Computed values

With RPBE//rev-vdW-DF2, we obtain for the reaction CH3O* → HCHO* + H* on Al-terminated RuAl(100) (remark: not checked against measurements) an energy change of the surface reaction, each species adsorbed on its own of 0.54 eV.
With HSE06-D3(BJ)//r2SCAN+rVV10, we obtain for the reaction NH3(g) + H* → NH2* + H2(g) (exchange with a surface group; the two bonds swap partners) at a surface C atom on 4H-SiC(000-1):H (0.98 nm² surface cell) (remark: not checked against measurements) an activation energy from the adsorbed state of 4.74 eV, an ETS relative to separated reactants of 4.59 eV, a backward barrier from the adsorbed products of 3.38 eV and an Ea,overall incl. desorption (largest energy increase from any state to a later one) of 4.74 eV.
With HSE06-D3(BJ)//r2SCAN+rVV10, we obtain for the etch step (*Ge)2(*GeH)GeH + H2O(g) + H2O(g) → (*Ge)2(*GeH)Ge(OH) + H2(g) + H2O(g) (H2O replacing H, with a second H2O as the proton's relay) on Ge(100)-(2×1), with one H on each dimer atom (1.28 nm² cell) (remark: r2SCAN+rVV10 missed its lab check on barriers) an activation energy from the adsorbed state of 1.78 eV, a TS energy relative to isolated reactants of 1.18 eV, a backward barrier from the surface-bound products of 1.62 eV and an effective activation energy Ea,eff (largest rise from any state to any subsequent state, desorption included) of 1.78 eV.
Calculations on an interstitial O2 molecule in 5:1:3 amorphous In-Ga-Zn oxide (ratio In:Ga:Zn) (at a site beside a void where it rests at charge 0 as a triplet O2 molecule, with O bonded to Zn at 2.40 Å, In at 2.62 Å, and O bonded to no metal) with r2SCAN (remark: a learned potential made the glass; not checked against measurements, and a related check on crystals missed; one site in one model; in a larger cell the conduction band may take its electrons) yield a correlation energy U including structural relaxation of 0.11 eV.
Calculations on TiF4 on Al-terminated γ-TiAl(110) with r2SCAN+rVV10//rev-vdW-DF2 (remark: the same calculation in rev-vdW-DF2 missed its lab check on binding energies; the slab's lower magnetic state isn't used) yield an adsorption Gibbs free energy ΔG_ads(T, p) at T = 200 °C and p = 10 Pa, harmonic approximation of -1.53 eV, an adsorption Gibbs free energy ΔG_ads(T, p) at T = 300 °C and p = 10 Pa, harmonic approximation of -1.26 eV and an adsorption Gibbs free energy ΔG_ads(T, p) at T = 400 °C and p = 10 Pa, harmonic approximation of -0.99 eV.
Calculations on the band of the Ge-Si stretch of SiH2 bonded to Cl and Ge (mixed with the motion of the slab's own bonds; one mode per cell) at the reacting site before the step SiH2Cl* → SiH* + HCl(g) (at two bonded surface atoms (Ge-SiH2Cl and Ge-H)) on otherwise hydrogen-covered silicon (110) face (cell area 1.3 nm²) with rev-vdW-DF2 (remark: not checked against measurements; less sure, as it couples to atoms that were held) yield an infrared band strength per cell for out-of-plane polarisation of 0.0 km/mol.
Calculations on wurtzite AlN with 25% B on the cation sublattice, the B atoms occupying only every other basal plane (σ = 0, Al36B12N48 cell, uniform +P → layered hexagonal → −P switching) with r2SCAN+rVV10 (remark: not checked against measurements) yield a barrier height for polarization switching of 352.2 meV per formula unit and a relative energy of the reversed state (initial state = 0, dopants not redistributed) of 0.0 meV per formula unit.
Calculations on an isolated pair of neutral Br and Zr atoms (lowest electronic state found, relative to the separate atoms) with scalar-relativistic LDA (remark: not checked against measurements) yield a pair interaction energy at an interatomic distance of 1.3 Å of 50.86 eV, a pair interaction energy at an interatomic distance of 1.4 Å of 32.45 eV, a pair interaction energy at an interatomic distance of 1.5 Å of 19.72 eV, a pair interaction energy at an interatomic distance of 1.6 Å of 11.08 eV, a pair interaction energy at an interatomic distance of 1.8 Å of 1.244 eV and a pair interaction energy at an interatomic distance of 2 Å of -3.083 eV.
With r2SCAN on r2SCAN+rVV10 geometries, we obtain for a C atom (bonded to 3 H and Si; one of 3 alike) of intact adsorbed SiHMe3 on hydroxylated m-HfO2(-111) slab with 2.3 singly coordinated and 2.3 bridge-bonded OH groups per nm² of surface (adsorption density 0.76 nm⁻²) a ground-state Bader charge of C of -0.75 e, a Bader charge of C with the core hole (hole charge included) of -1.41 e, a number of electrons gained by the adsorbate on core-hole formation from Bader analysis, which overestimates the charge transfer of 0.08 and a range of initial-state C 1s core-level shifts among like atoms (max − min) of 0.19 eV.
Calculations on a nitrogen–vacancy defect pair (N_O–v_O) in ZnO (q = +2, S = 1/2, approximate Cs symmetry) with DD-PBE0 on HSE06 geometries yield a net spin magnetization summed over all N sites of 0.68 electrons, a net spin magnetization summed over all O sites of 0.19 electrons and a net spin magnetization summed over all Zn sites of 0.13 electrons.
With PBE0-D3(BJ)//ωB97X-D3(BJ), we obtain for the gas-phase dissociative electron attachment e⁻ + IrO2(OH) → IrO2 + OH⁻ (remark: not checked against measurements) a reaction threshold energy from thermochemistry at 0 K of 1.96 eV.
Calculations on the gas-phase reaction Si2H6 + HF → SiH3F + SiH4 with ωB97M-V//PBE0-D3(BJ) (remark: not checked against measurements) yield a reaction enthalpy ΔHr at T = 298 K of -128.3 kJ/mol, a reaction Gibbs energy, ΔrG, at T = 298 K and p = 1 bar of -127 kJ/mol, a reaction Gibbs energy, ΔrG, at T = 500 K and p = 1 bar of -125 kJ/mol and a reaction Gibbs energy, ΔrG, at T = 700 K and p = 1 bar of -123 kJ/mol.
Calculations on a pair of neutral P and Rh atoms in vacuum (most stable electronic state found, E = 0 for the dissociated atoms) with scalar-relativistic LDA (remark: not checked against measurements) yield a pair interaction energy at an interatomic distance of 0.2 Å of 11974.2 eV, a pair interaction energy at an interatomic distance of 0.25 Å of 7336.6 eV, a pair interaction energy at an interatomic distance of 0.3 Å of 4834.2 eV, a pair interaction energy at an interatomic distance of 0.35 Å of 3364.6 eV, a pair interaction energy at an interatomic distance of 0.4 Å of 2374.4 eV and a pair interaction energy at an interatomic distance of 0.45 Å of 1693.8 eV.
With harmonic transition-state theory on rev-vdW-DF2, we obtain for the decomposition of surface-bound CH3C(O)CC(CH)O to surface-bound CH2C(O)CC(CH)O and hydrogen adatom on Mo(110) (remark: this method missed its lab check on barriers) a base-10 logarithm of the forward reaction rate constant in s⁻¹ at 200 °C of 5.1, a base-10 logarithm of the forward reaction rate constant in s⁻¹ at 300 °C of 6.4, a base-10 logarithm of the forward reaction rate constant in s⁻¹ at 400 °C of 7.4 and a log10 of the site-normalized backward rate constant in s⁻¹ at unit coverages, 300 °C of 5.4.
With rev-vdW-DF2, we obtain for the reaction CH3CNCH3* → CH3NCCH2* + H* on Ru/Si-terminated CsCl-type RuSi(110) (remark: not checked against measurements) an energy change of the surface reaction, each species adsorbed on its own of 0.50 eV.
Calculations on gaseous Zr(OH)2 with ωB97M(2)//PBE0-D3(BJ) (remark: a ground state's spin is unsure) yield a singlet–triplet gap, E(triplet) − E(singlet) of -4.1 kJ/mol.
With ωB97X-D3(BJ), we obtain for gaseous ZrBr3⁻ (triplet, anion of: zirconium tribromide) (remark: a ground state's spin is unsure) a harmonic frequency 1 of 6 (lowest to highest) of 10 cm-1, a harmonic frequency 2 of 6 (lowest to highest) of 46 cm-1, a harmonic frequency 3 of 6 (lowest to highest) of 49 cm-1, a harmonic frequency 4 of 6 (lowest to highest) of 184 cm-1, a harmonic frequency 5 of 6 (lowest to highest) of 228 cm-1 and a harmonic frequency 6 of 6 (lowest to highest) of 269 cm-1.
With RPBE//PBE0-D3(BJ), we obtain for the gas-phase reaction Al(acac)Cl2 → Al(CH3)Cl2 + CH3C(O)CHCO (acac: acetylacetonate) (remark: the same calculation in ωB97M-V missed its lab check on main-group barriers; the saddle lies below the separated products; a bond opens before this saddle, over an unknown barrier) a ΔH‡ at 298 K for one step of 253.5 kJ/mol.
Calculations on the reaction O-H* + Ru(dmpd)2 → O-Ru(dmpd)* + Hdmpd (Ru(dmpd)2 = bis(2,4-dimethylpentadienyl)ruthenium) on OH-terminated amorphous Ta2O5 (4.7 OH nm⁻²) (1.27 nm² supercell) with ωB97M-V//r2SCAN+rVV10 (remark: r2SCAN+rVV10 missed its lab check on barriers; a higher saddle may lie on the way; one patch of a glass that a learned potential made; the slab has a lower form) yield an activation barrier from the adsorbed state of 0.73 eV and an ETS relative to the separated reactants of -0.76 eV.
With ωB97M-V/SMD//B3LYP-D4 with no outer waters, we obtain for [In(C6H12NO4)(H2O)3]²⁺(aq) (capped octahedral, singlet, ligand bound by 2 alcohol OH, 1 amine N and 1 carboxyl O, protonated at coordinated alcohol O ×2; ligand, in any protonation state: bicinate) an In–O(carboxyl) Wiberg bond index of 0.39, a lowest Wiberg bond order from In to the ligand's alcohol OH of 0.26, a highest Wiberg bond order from In to the ligand's alcohol OH of 0.29, an In–N(amine) Wiberg bond index of 0.31, a lowest In–OH2 Wiberg bond index of 0.28 and a max Wiberg BO for In–aqua bonds of 0.29.
Calculations on ZrO2 (polar orthorhombic Pca2₁) doped with Ca on 3.12% of the cation sublattice and charge-balanced by vacancies on 1.56% of O sites (film orientation (001), biaxial strain -1%, one Zr31CaO63 SQS, switching path: uniform, via Pbcm, oxygen through the cation planes) with PBEsol (remark: the same calculation in r2SCAN+rVV10 missed its lab check; real films switch at far lower fields) yield an intrinsic coercive field from max. dE/dP along the path, forward switching of 15.6 MV/cm and a homogeneous-switching coercive field from the path's steepest slope, backward of 15.6 MV/cm.
With PBE0-D3(BJ)/SMD//B3LYP-D4, we obtain for Si–O bond cleavage in Si(OH)3-OSiH3 (a cluster model of SiO2) by OH⁻ in aqueous solution (4 additional explicit water molecules, 1 M etchant, associative mechanism) (remark: this method missed its lab check) an effective activation Gibbs energy at 25 °C (maximum rise above the lowest preceding minimum, reactants included) of 69.9 kJ/mol and a log10 of the pseudo-first-order Eyring rate constant per bond in s⁻¹ at 25 °C and 1 mol/L etchant of 0.5.
Calculations on chromium incorporated on the zirconium sublattice (Cr_Zr) in monoclinic ZrO2 (#14) (M_tot = 3 μ_B at q = -1, M_tot = 4 μ_B at q = -2) with HSE06 (remark: one vibration describes it poorly; such values missed their lab check) yield a Huang–Rhys factor on the q = -1 potential energy surface, starting from the q = -2 structure of 55, an effective phonon energy at charge -1, -1/-2 configuration coordinate of 35 meV, a Huang–Rhys factor on the q = -2 potential energy surface, starting from the q = -1 structure of 47 and an effective phonon energy at charge -2, -1/-2 configuration coordinate of 22 meV.
Calculations on a Ga atom (bonded to 4 O; 3.55 Å from the defect) at an O vacancy holding one H (charge -1; as H on metal; the missing O was bonded to 2 In and 1 Ga; nearest metals Ga at 2.0 Å, In at 2.6 Å, In at 2.9 Å, Ga at 2.9 Å and Zn at 3.3 Å) in amorphous InGaZnO4 of low density (5.53 g/cm³) with LAK on r2SCAN geometries (remark: such values missed their lab check; a learned potential made the glass; metals trap two of the electrons, and in HSE06 such forms are almost never as stable as charge +1) yield a C_Q(⁷¹Ga) of 21.8 MHz.
Calculations on the cleavage of the Si–C bond in Si(OH)3-CH2SiH3 (model cluster for SiC or SiCO) by aqueous HF2⁻ (3 additional explicit water molecules, 1 M etchant, associative mechanism) with DLPNO-CCSD(T)/CBS//B3LYP-D4 plus ωB97M-V/SMD solvation (remark: this method missed its lab check) yield an effective activation Gibbs energy at 25 °C (maximum rise above the lowest preceding minimum, reactants included) of 144.6 kJ/mol and a log10 of the pseudo-first-order Eyring rate constant per bond in s⁻¹ at 25 °C and 1 mol/L etchant of -12.5.
With ωB97M-V//ωB97X-D3(BJ), we obtain for the gas-phase ion-pair formation e⁻ + RhCp(CO)(PH3) → RhCp(PH3)⁻ + CO⁺ + e⁻ (remark: not checked against measurements) a reaction threshold energy from thermochemistry at 0 K of 15.50 eV.
With B2GP-PLYP-D3(BJ)//ωB97X-D3(BJ), we obtain for the gas-phase dissociative electron attachment e⁻ + RuCpH(CO) → RuCp(CO)⁻ + H (remark: not checked against measurements) a reaction threshold energy from thermochemistry at 0 K of 1.63 eV.
Calculations on gaseous SnCp2 (name: bis(cyclopentadienyl)tin) with ωB97X-D3(BJ) yield a center-to-ligand d_min(Sn–C) of 2.487 Å, a longest center-to-ligand Sn–C distance of 2.899 Å and a Cp(centroid)–Sn–Cp(centroid) angle of 143 °.
With r2SCAN+rVV10, we obtain for perovskite-type CaTiO3 with 1 Ti atom and 2 O atoms removed from a cell of 8 formula units (most stable arrangement identified, cell fully relaxed at 0 GPa) (remark: not checked against measurements) an energy relative to 0.875 perovskite CaTiO3 + 0.125 rock-salt CaO of 452.2 meV per formula unit.
With LAK on r2SCAN geometries, we obtain for a Ga atom (bonded to 4 O; 3.50 Å from the defect) at an O vacancy holding one H (charge +1; as H on metal; the missing O was bonded to 2 In and 1 Ga; nearest metals Ga at 1.8 Å, In at 2.2 Å, In at 2.4 Å, Ga at 3.4 Å and Zn at 3.5 Å) in amorphous In-Ga-Zn oxide (In:Ga:Zn = 3:1:2) (remark: such values missed their lab check; a learned potential made the glass; the sign means little, as η is near 1) a C_Q(⁷¹Ga) of -11.4 MHz.
With r2SCAN, we obtain for a nickel interstitial defect (Ni_i) in LiNbO3-type TaLiO3 (remark: a lower state may be missing) a number of unpaired spins in charge state +4 of 0.0, a number of unpaired spins in charge state +3 of 1, a number of unpaired spins in charge state +2 of 2, a number of unpaired spins in charge state 0 of 0.0, an on-site magnetic moment of Ni in the +3 charge state, integrated over the PAW sphere of 0.83 μ_B and an on-site magnetic moment of Ni in the +2 charge state, integrated over the PAW sphere of 1.58 μ_B.
Calculations on a pair of neutral N and Sc atoms in vacuum (different orbitals for different spins, lowest state found) with scalar-relativistic ωB97M-V (remark: unlike r2SCAN's) yield a difference between the numbers of majority- and minority-spin electrons at 0.4 Å of 2 and a difference between the numbers of majority- and minority-spin electrons at 0.45 Å of 2.